DFT results

NaAgLiSb (P63mc) | HSE06 (remark: doubtful: the cell and its end members may not have kept one structure) | formation energy referenced to the P63/mmc phases of Na2LiSb and Ag2LiSb: -4.845 meV per atom